Relaxed structures from a DFT study of the etch step CHF3(g) → CF2 (near the surface, with no covalent bond to it) + F (on 1 C) + H (on 1 C) (CHF3 breaking its C-F bond) on bare diamond(100), with symmetric dimers (2×1)

They can include metastable forms, forms that only their symmetry keeps from distorting, and reference structures, such as a clean host or a free molecule. Many lattices were held, and may come from another functional. Learned potentials proposed many of the starting structures, and made any amorphous part.

A slab (129 C, 3 F and 17 H atoms), relaxed in r2SCAN+rVV10 with the first 64 atoms held:
149
Lattice="10.0616 0 0 0 10.0616 0 0 0 25" pbc="T T F"
H 0.001 0.067 6
H 2.516 0.067 6
H 5.032 0.066 6
H 7.547 0.067 6
H 0.001 2.549 6.038
H 2.516 2.549 6.038
H 5.032 2.549 6.038
H 7.547 2.549 6.038
H 0 5.096 6.001
H 2.516 5.096 6.001
H 5.031 5.096 6.001
H 7.546 5.096 6.001
H 0 7.579 6.038
H 2.516 7.579 6.038
H 5.031 7.579 6.038
H 7.546 7.579 6.038
C 0.001 0.481 7.013
C 2.516 0.481 7.013
C 5.032 0.481 7.013
C 7.547 0.481 7.013
C 0.001 2.103 7.038
C 2.516 2.103 7.038
C 5.032 2.103 7.038
C 7.547 2.103 7.038
C 0.001 5.511 7.014
C 2.516 5.511 7.014
C 5.031 5.511 7.014
C 7.547 5.511 7.014
C 0 7.133 7.038
C 2.516 7.133 7.038
C 5.031 7.133 7.038
C 7.547 7.133 7.038
C 1.258 0.115 7.818
C 3.774 0.115 7.818
C 6.289 0.115 7.818
C 8.805 0.115 7.818
C 1.258 5.146 7.818
C 3.774 5.146 7.818
C 6.289 5.146 7.819
C 8.804 5.146 7.818
C 1.258 2.451 7.853
C 3.774 2.451 7.853
C 6.289 2.451 7.853
C 8.805 2.451 7.853
C 1.258 7.481 7.852
C 3.774 7.481 7.853
C 6.289 7.481 7.853
C 8.804 7.481 7.853
C 1.258 3.819 8.641
C 3.774 3.819 8.641
C 6.289 3.819 8.642
C 8.804 3.819 8.641
C 1.258 8.85 8.641
C 3.774 8.85 8.641
C 6.289 8.85 8.641
C 8.804 8.85 8.641
C 1.258 1.255 8.829
C 3.774 1.255 8.829
C 6.289 1.255 8.829
C 8.805 1.255 8.829
C 1.258 6.286 8.829
C 3.774 6.286 8.83
C 6.289 6.286 8.83
C 8.804 6.286 8.83
C 0.001 3.821 9.565
C 2.516 3.821 9.566
C 5.031 3.821 9.566
C 7.547 3.821 9.566
C 0.001 8.852 9.565
C 2.516 8.852 9.565
C 5.031 8.852 9.565
C 7.547 8.852 9.565
C 0.001 1.258 9.681
C 2.516 1.258 9.681
C 5.031 1.258 9.681
C 7.547 1.258 9.681
C 0.001 6.289 9.681
C 2.516 6.289 9.681
C 5.031 6.289 9.681
C 7.547 6.289 9.681
C 0.001 2.564 10.439
C 2.516 2.564 10.439
C 5.031 2.564 10.439
C 7.547 2.564 10.439
C 0.001 7.595 10.439
C 2.516 7.595 10.439
C 5.031 7.595 10.439
C 7.547 7.595 10.439
C 0.001 0.015 10.599
C 2.516 0.015 10.599
C 5.031 0.015 10.599
C 7.547 0.015 10.599
C 0.001 5.046 10.598
C 2.516 5.046 10.598
C 5.031 5.046 10.598
C 7.547 5.046 10.598
C 1.258 2.567 11.276
C 3.774 2.567 11.277
C 6.289 2.568 11.277
C 8.805 2.568 11.277
C 1.259 7.597 11.276
C 3.773 7.597 11.276
C 6.289 7.597 11.275
C 8.805 7.597 11.275
C 1.258 0.015 11.539
C 3.774 0.015 11.539
C 6.289 0.015 11.54
C 8.804 0.015 11.54
C 1.259 5.045 11.538
C 3.773 5.046 11.539
C 6.289 5.045 11.539
C 8.805 5.045 11.538
C 1.258 1.377 12.326
C 3.774 1.377 12.327
C 6.289 1.377 12.327
C 8.805 1.378 12.327
C 1.258 3.711 12.349
C 3.774 3.711 12.349
C 6.289 3.711 12.348
C 8.805 3.711 12.347
C 1.259 6.407 12.325
C 3.773 6.407 12.326
C 6.288 6.407 12.325
C 8.805 6.407 12.324
C 1.258 8.742 12.35
C 3.773 8.742 12.35
C 6.289 8.742 12.35
C 8.805 8.741 12.349
C 0 1.845 13.013
C 2.516 1.844 13.015
C 5.032 1.844 13.015
C 7.547 1.848 13.01
C 0.001 3.237 13.03
C 2.516 3.235 13.028
C 5.031 3.237 13.029
C 7.547 3.238 13.031
C 0.001 6.873 13.014
C 2.516 6.873 13.014
C 5.031 6.874 13.014
C 7.547 6.873 13.011
C 0.001 8.262 13.025
C 2.516 8.266 13.029
C 5.031 8.264 13.027
C 7.547 8.261 13.023
F 8.799 0.054 15.307
F 6.63 0.004 15.452
C 7.768 9.685 16.055
H 7.801 8.598 16.162
F 7.835 0.228 17.245

A slab (129 C, 3 F and 17 H atoms), relaxed in r2SCAN+rVV10 with the first 64 atoms held:
149
Lattice="10.0616 0 0 0 10.0616 0 0 0 25" pbc="T T F"
H 0.001 0.067 6
H 2.516 0.067 6
H 5.032 0.066 6
H 7.547 0.067 6
H 0.001 2.549 6.038
H 2.516 2.549 6.038
H 5.032 2.549 6.038
H 7.547 2.549 6.038
H 0 5.096 6.001
H 2.516 5.096 6.001
H 5.031 5.096 6.001
H 7.546 5.096 6.001
H 0 7.579 6.038
H 2.516 7.579 6.038
H 5.031 7.579 6.038
H 7.546 7.579 6.038
C 0.001 0.481 7.013
C 2.516 0.481 7.013
C 5.032 0.481 7.013
C 7.547 0.481 7.013
C 0.001 2.103 7.038
C 2.516 2.103 7.038
C 5.032 2.103 7.038
C 7.547 2.103 7.038
C 0.001 5.511 7.014
C 2.516 5.511 7.014
C 5.031 5.511 7.014
C 7.547 5.511 7.014
C 0 7.133 7.038
C 2.516 7.133 7.038
C 5.031 7.133 7.038
C 7.547 7.133 7.038
C 1.258 0.115 7.818
C 3.774 0.115 7.818
C 6.289 0.115 7.818
C 8.805 0.115 7.818
C 1.258 5.146 7.818
C 3.774 5.146 7.818
C 6.289 5.146 7.819
C 8.804 5.146 7.818
C 1.258 2.451 7.853
C 3.774 2.451 7.853
C 6.289 2.451 7.853
C 8.805 2.451 7.853
C 1.258 7.481 7.852
C 3.774 7.481 7.853
C 6.289 7.481 7.853
C 8.804 7.481 7.853
C 1.258 3.819 8.641
C 3.774 3.819 8.641
C 6.289 3.819 8.642
C 8.804 3.819 8.641
C 1.258 8.85 8.641
C 3.774 8.85 8.641
C 6.289 8.85 8.641
C 8.804 8.85 8.641
C 1.258 1.255 8.829
C 3.774 1.255 8.829
C 6.289 1.255 8.829
C 8.805 1.255 8.829
C 1.258 6.286 8.829
C 3.774 6.286 8.83
C 6.289 6.286 8.83
C 8.804 6.286 8.83
C 0.001 3.821 9.565
C 2.516 3.821 9.565
C 5.031 3.821 9.565
C 7.547 3.82 9.564
C 2.516 8.852 9.565
C 5.034 8.85 9.57
C 7.547 8.851 9.563
C 10.059 8.85 9.57
C 0.001 1.258 9.68
C 2.516 1.258 9.681
C 5.031 1.258 9.68
C 7.547 1.259 9.679
C 2.516 6.289 9.68
C 5.033 6.29 9.684
C 7.547 6.288 9.679
C 10.06 6.29 9.684
C 0.001 2.564 10.438
C 2.516 2.564 10.439
C 5.031 2.564 10.438
C 7.547 2.564 10.438
C 2.516 7.595 10.437
C 7.547 7.594 10.436
C 5.041 7.594 10.452
C 10.053 7.594 10.452
C 0 0.015 10.596
C 2.516 0.014 10.599
C 5.032 0.015 10.597
C 7.547 0.016 10.592
C 0 5.045 10.596
C 2.516 5.046 10.598
C 5.032 5.045 10.596
C 7.547 5.043 10.592
C 1.258 2.566 11.276
C 3.774 2.566 11.276
C 6.289 2.567 11.275
C 8.805 2.567 11.275
C 1.258 7.598 11.278
C 3.773 7.597 11.278
C 6.315 7.593 11.296
C 8.779 7.594 11.295
C 1.257 0.015 11.539
C 3.775 0.015 11.539
C 6.29 0.015 11.531
C 8.804 0.015 11.531
C 1.258 5.045 11.538
C 3.774 5.045 11.538
C 6.289 5.045 11.531
C 8.804 5.045 11.531
C 1.258 1.376 12.326
C 3.774 1.376 12.326
C 6.289 1.376 12.324
C 8.804 1.376 12.324
C 1.258 3.711 12.348
C 3.774 3.711 12.348
C 6.289 3.711 12.345
C 8.804 3.712 12.346
C 1.257 6.407 12.325
C 3.774 6.407 12.325
C 6.305 6.405 12.317
C 8.789 6.406 12.317
C 1.256 8.741 12.349
C 6.302 8.741 12.337
C 8.791 8.741 12.336
C 3.776 8.741 12.35
C 0 1.843 13.013
C 2.516 1.843 13.014
C 5.032 1.843 13.013
C 7.547 1.844 13.011
C 0 3.236 13.027
C 2.516 3.234 13.028
C 5.032 3.236 13.027
C 7.547 3.237 13.027
C 2.516 6.872 13.017
C 5.041 6.876 12.997
C 10.052 6.877 12.996
C 2.516 8.267 13.032
C 5.042 8.257 13.016
C 10.052 8.259 13.017
C 7.547 6.757 13.138
C 7.547 8.364 13.132
H 7.556 6.354 14.152
F 7.547 8.919 14.397
C 8.619 7.275 16.432
F 9.606 8.114 16.586
F 7.65 7.765 17.157

A slab (129 C, 3 F and 17 H atoms), relaxed in r2SCAN+rVV10 with the first 64 atoms held:
149
Lattice="10.0616 0 0 0 10.0616 0 0 0 25" pbc="T T F"
H 0.001 0.067 6
H 2.516 0.067 6
H 5.032 0.066 6
H 7.547 0.067 6
H 0.001 2.549 6.038
H 2.516 2.549 6.038
H 5.032 2.549 6.038
H 7.547 2.549 6.038
H 0 5.096 6.001
H 2.516 5.096 6.001
H 5.031 5.096 6.001
H 7.546 5.096 6.001
H 0 7.579 6.038
H 2.516 7.579 6.038
H 5.031 7.579 6.038
H 7.546 7.579 6.038
C 0.001 0.481 7.013
C 2.516 0.481 7.013
C 5.032 0.481 7.013
C 7.547 0.481 7.013
C 0.001 2.103 7.038
C 2.516 2.103 7.038
C 5.032 2.103 7.038
C 7.547 2.103 7.038
C 0.001 5.511 7.014
C 2.516 5.511 7.014
C 5.031 5.511 7.014
C 7.547 5.511 7.014
C 0 7.133 7.038
C 2.516 7.133 7.038
C 5.031 7.133 7.038
C 7.547 7.133 7.038
C 1.258 0.115 7.818
C 3.774 0.115 7.818
C 6.289 0.115 7.818
C 8.805 0.115 7.818
C 1.258 5.146 7.818
C 3.774 5.146 7.818
C 6.289 5.146 7.819
C 8.804 5.146 7.818
C 1.258 2.451 7.853
C 3.774 2.451 7.853
C 6.289 2.451 7.853
C 8.805 2.451 7.853
C 1.258 7.481 7.852
C 3.774 7.481 7.853
C 6.289 7.481 7.853
C 8.804 7.481 7.853
C 1.258 3.819 8.641
C 3.774 3.819 8.641
C 6.289 3.819 8.642
C 8.804 3.819 8.641
C 1.258 8.85 8.641
C 3.774 8.85 8.641
C 6.289 8.85 8.641
C 8.804 8.85 8.641
C 1.258 1.255 8.829
C 3.774 1.255 8.829
C 6.289 1.255 8.829
C 8.805 1.255 8.829
C 1.258 6.286 8.829
C 3.774 6.286 8.83
C 6.289 6.286 8.83
C 8.804 6.286 8.83
C 0.001 3.821 9.566
C 2.516 3.821 9.565
C 5.031 3.821 9.566
C 7.547 3.821 9.566
C 0.001 8.852 9.565
C 2.516 8.852 9.565
C 5.031 8.852 9.565
C 7.547 8.852 9.565
C 0.001 1.258 9.681
C 2.516 1.258 9.681
C 5.031 1.258 9.681
C 7.547 1.258 9.681
C 0.001 6.289 9.681
C 2.516 6.289 9.681
C 5.031 6.289 9.681
C 7.547 6.289 9.681
C 0.001 2.564 10.439
C 2.516 2.564 10.439
C 5.031 2.564 10.439
C 7.547 2.564 10.439
C 0.001 7.595 10.439
C 2.516 7.595 10.439
C 5.031 7.595 10.439
C 7.547 7.595 10.439
C 0.001 0.015 10.599
C 2.516 0.015 10.599
C 5.031 0.015 10.599
C 7.547 0.015 10.599
C 0.001 5.046 10.598
C 2.516 5.046 10.598
C 5.031 5.046 10.598
C 7.547 5.046 10.598
C 1.259 2.567 11.277
C 3.773 2.567 11.277
C 6.289 2.568 11.277
C 8.805 2.567 11.277
C 1.259 7.597 11.276
C 3.773 7.597 11.276
C 6.289 7.596 11.275
C 8.805 7.597 11.276
C 1.258 0.015 11.54
C 3.774 0.015 11.54
C 6.289 0.015 11.54
C 8.804 0.015 11.54
C 1.258 5.046 11.539
C 3.773 5.046 11.538
C 6.29 5.046 11.538
C 8.805 5.046 11.539
C 1.259 1.377 12.327
C 3.774 1.378 12.327
C 6.289 1.377 12.327
C 8.804 1.377 12.327
C 1.258 3.711 12.349
C 3.773 3.712 12.348
C 6.29 3.711 12.348
C 8.804 3.711 12.349
C 1.258 6.407 12.326
C 3.773 6.407 12.324
C 6.289 6.407 12.323
C 8.805 6.407 12.326
C 1.259 8.742 12.349
C 3.773 8.741 12.35
C 6.289 8.741 12.349
C 8.804 8.742 12.35
C 0.001 1.844 13.014
C 2.516 1.844 13.015
C 5.032 1.848 13.011
C 7.547 1.846 13.012
C 0 3.235 13.028
C 2.516 3.237 13.029
C 5.032 3.238 13.029
C 7.547 3.237 13.031
C 0.001 6.874 13.014
C 2.516 6.872 13.015
C 5.031 6.871 13.015
C 7.547 6.872 13.014
C 0.001 8.265 13.029
C 2.516 8.264 13.028
C 5.031 8.259 13.022
C 7.546 8.262 13.025
F 6.343 10.057 15.278
F 4.172 9.976 15.399
C 5.302 9.997 16.124
H 5.371 9.105 16.751
F 5.302 1.045 16.868

A slab (129 C, 3 F and 17 H atoms), relaxed in r2SCAN+rVV10 with the first 64 atoms held:
149
Lattice="10.0616 0 0 0 10.0616 0 0 0 25" pbc="T T F"
H 0.001 0.067 6
H 2.516 0.067 6
H 5.032 0.066 6
H 7.547 0.067 6
H 0.001 2.549 6.038
H 2.516 2.549 6.038
H 5.032 2.549 6.038
H 7.547 2.549 6.038
H 0 5.096 6.001
H 2.516 5.096 6.001
H 5.031 5.096 6.001
H 7.546 5.096 6.001
H 0 7.579 6.038
H 2.516 7.579 6.038
H 5.031 7.579 6.038
H 7.546 7.579 6.038
C 0.001 0.481 7.013
C 2.516 0.481 7.013
C 5.032 0.481 7.013
C 7.547 0.481 7.013
C 0.001 2.103 7.038
C 2.516 2.103 7.038
C 5.032 2.103 7.038
C 7.547 2.103 7.038
C 0.001 5.511 7.014
C 2.516 5.511 7.014
C 5.031 5.511 7.014
C 7.547 5.511 7.014
C 0 7.133 7.038
C 2.516 7.133 7.038
C 5.031 7.133 7.038
C 7.547 7.133 7.038
C 1.258 0.115 7.818
C 3.774 0.115 7.818
C 6.289 0.115 7.818
C 8.805 0.115 7.818
C 1.258 5.146 7.818
C 3.774 5.146 7.818
C 6.289 5.146 7.819
C 8.804 5.146 7.818
C 1.258 2.451 7.853
C 3.774 2.451 7.853
C 6.289 2.451 7.853
C 8.805 2.451 7.853
C 1.258 7.481 7.852
C 3.774 7.481 7.853
C 6.289 7.481 7.853
C 8.804 7.481 7.853
C 1.258 3.819 8.641
C 3.774 3.819 8.641
C 6.289 3.819 8.642
C 8.804 3.819 8.641
C 1.258 8.85 8.641
C 3.774 8.85 8.641
C 6.289 8.85 8.641
C 8.804 8.85 8.641
C 1.258 1.255 8.829
C 3.774 1.255 8.829
C 6.289 1.255 8.829
C 8.805 1.255 8.829
C 1.258 6.286 8.829
C 3.774 6.286 8.83
C 6.289 6.286 8.83
C 8.804 6.286 8.83
C 0.001 3.821 9.566
C 2.516 3.821 9.566
C 5.031 3.821 9.565
C 7.547 3.821 9.566
C 0.001 8.852 9.565
C 2.516 8.852 9.565
C 5.031 8.852 9.565
C 7.547 8.852 9.565
C 0.001 1.258 9.681
C 2.516 1.258 9.681
C 5.031 1.258 9.681
C 7.547 1.258 9.681
C 0.001 6.289 9.681
C 2.516 6.289 9.681
C 5.031 6.289 9.681
C 7.547 6.289 9.681
C 0.001 2.564 10.439
C 2.516 2.564 10.439
C 5.031 2.565 10.439
C 7.547 2.564 10.439
C 0.001 7.595 10.439
C 2.516 7.595 10.439
C 5.031 7.595 10.439
C 7.547 7.596 10.439
C 0.001 0.015 10.598
C 2.516 0.015 10.599
C 5.031 0.015 10.598
C 7.547 0.015 10.598
C 0.001 5.046 10.599
C 2.516 5.046 10.599
C 5.031 5.046 10.598
C 7.547 5.046 10.598
C 1.258 2.567 11.277
C 3.774 2.567 11.276
C 6.289 2.567 11.275
C 8.805 2.566 11.277
C 1.258 7.598 11.277
C 3.774 7.597 11.277
C 6.288 7.598 11.276
C 8.805 7.598 11.277
C 1.258 0.015 11.54
C 3.774 0.015 11.539
C 6.289 0.015 11.539
C 8.805 0.015 11.539
C 1.258 5.046 11.54
C 3.773 5.046 11.539
C 6.289 5.046 11.538
C 8.805 5.046 11.54
C 1.258 1.377 12.327
C 3.773 1.377 12.327
C 6.289 1.377 12.325
C 8.805 1.377 12.326
C 1.258 3.711 12.35
C 3.773 3.711 12.349
C 6.289 3.711 12.346
C 8.805 3.711 12.349
C 1.258 6.408 12.327
C 3.773 6.408 12.325
C 6.289 6.409 12.325
C 8.805 6.408 12.327
C 1.259 8.742 12.35
C 3.773 8.742 12.349
C 6.288 8.742 12.349
C 8.805 8.742 12.349
C 0 1.843 13.016
C 2.516 1.844 13.015
C 5.032 1.846 13.011
C 7.547 1.843 13.014
C 0 3.234 13.029
C 2.516 3.235 13.029
C 5.031 3.238 13.032
C 7.547 3.234 13.026
C 0 6.875 13.015
C 2.516 6.874 13.015
C 5.031 6.871 13.018
C 7.547 6.877 13.012
C 0.001 8.266 13.03
C 2.516 8.266 13.03
C 5.031 8.266 13.026
C 7.546 8.265 13.028
H 6.165 4.905 15.075
F 8.138 5.051 15.435
C 6.879 4.947 15.903
F 6.802 3.84 16.648
F 6.635 6.005 16.682

A slab (129 C, 3 F and 17 H atoms), relaxed in r2SCAN+rVV10 with the first 64 atoms held:
149
Lattice="10.0616 0 0 0 10.0616 0 0 0 25" pbc="T T F"
H 0.001 0.067 6
H 2.516 0.067 6
H 5.032 0.066 6
H 7.547 0.067 6
H 0.001 2.549 6.038
H 2.516 2.549 6.038
H 5.032 2.549 6.038
H 7.547 2.549 6.038
H 0 5.096 6.001
H 2.516 5.096 6.001
H 5.031 5.096 6.001
H 7.546 5.096 6.001
H 0 7.579 6.038
H 2.516 7.579 6.038
H 5.031 7.579 6.038
H 7.546 7.579 6.038
C 0.001 0.481 7.013
C 2.516 0.481 7.013
C 5.032 0.481 7.013
C 7.547 0.481 7.013
C 0.001 2.103 7.038
C 2.516 2.103 7.038
C 5.032 2.103 7.038
C 7.547 2.103 7.038
C 0.001 5.511 7.014
C 2.516 5.511 7.014
C 5.031 5.511 7.014
C 7.547 5.511 7.014
C 0 7.133 7.038
C 2.516 7.133 7.038
C 5.031 7.133 7.038
C 7.547 7.133 7.038
C 1.258 0.115 7.818
C 3.774 0.115 7.818
C 6.289 0.115 7.818
C 8.805 0.115 7.818
C 1.258 5.146 7.818
C 3.774 5.146 7.818
C 6.289 5.146 7.819
C 8.804 5.146 7.818
C 1.258 2.451 7.853
C 3.774 2.451 7.853
C 6.289 2.451 7.853
C 8.805 2.451 7.853
C 1.258 7.481 7.852
C 3.774 7.481 7.853
C 6.289 7.481 7.853
C 8.804 7.481 7.853
C 1.258 3.819 8.641
C 3.774 3.819 8.641
C 6.289 3.819 8.642
C 8.804 3.819 8.641
C 1.258 8.85 8.641
C 3.774 8.85 8.641
C 6.289 8.85 8.641
C 8.804 8.85 8.641
C 1.258 1.255 8.829
C 3.774 1.255 8.829
C 6.289 1.255 8.829
C 8.805 1.255 8.829
C 1.258 6.286 8.829
C 3.774 6.286 8.83
C 6.289 6.286 8.83
C 8.804 6.286 8.83
C 0.001 3.821 9.565
C 2.516 3.821 9.566
C 5.031 3.821 9.566
C 7.547 3.821 9.566
C 0.001 8.852 9.565
C 2.516 8.852 9.565
C 5.031 8.852 9.565
C 7.547 8.852 9.565
C 0.001 1.258 9.681
C 2.516 1.258 9.681
C 5.031 1.258 9.681
C 7.547 1.258 9.681
C 0.001 6.289 9.681
C 2.516 6.289 9.681
C 5.031 6.289 9.681
C 7.547 6.289 9.681
C 0.001 2.564 10.439
C 2.516 2.564 10.439
C 5.031 2.564 10.439
C 7.547 2.564 10.439
C 0.001 7.595 10.439
C 2.516 7.595 10.439
C 5.031 7.595 10.439
C 7.547 7.595 10.439
C 0.001 0.015 10.599
C 2.516 0.015 10.599
C 5.031 0.015 10.599
C 7.547 0.015 10.599
C 0.001 5.046 10.598
C 2.516 5.046 10.598
C 5.031 5.046 10.598
C 7.547 5.046 10.598
C 1.258 2.566 11.276
C 3.774 2.567 11.277
C 6.289 2.567 11.276
C 8.805 2.567 11.275
C 1.259 7.598 11.276
C 3.774 7.597 11.277
C 6.288 7.596 11.277
C 8.805 7.596 11.276
C 1.258 0.015 11.539
C 3.774 0.015 11.54
C 6.289 0.015 11.54
C 8.804 0.014 11.539
C 1.258 5.046 11.539
C 3.773 5.046 11.539
C 6.289 5.046 11.539
C 8.805 5.046 11.539
C 1.259 1.376 12.327
C 3.774 1.377 12.327
C 6.288 1.377 12.327
C 8.805 1.377 12.326
C 1.259 3.711 12.35
C 3.774 3.711 12.349
C 6.288 3.711 12.348
C 8.805 3.712 12.349
C 1.259 6.408 12.326
C 3.774 6.408 12.325
C 6.288 6.407 12.325
C 8.805 6.407 12.326
C 1.259 8.742 12.349
C 3.774 8.742 12.349
C 6.289 8.741 12.35
C 8.805 8.741 12.35
C 0.001 1.843 13.015
C 2.516 1.843 13.015
C 5.031 1.844 13.015
C 7.547 1.847 13.01
C 0.001 3.234 13.026
C 2.516 3.235 13.029
C 5.031 3.236 13.03
C 7.547 3.234 13.026
C 0.001 6.874 13.014
C 2.516 6.874 13.014
C 5.031 6.872 13.016
C 7.547 6.872 13.016
C 0.001 8.265 13.029
C 2.516 8.266 13.029
C 5.031 8.264 13.028
C 7.547 8.26 13.022
F 6.697 9.948 15.298
H 7.812 1.417 15.964
C 6.953 0.805 16.25
F 5.86 1.56 16.399
F 7.184 0.157 17.397
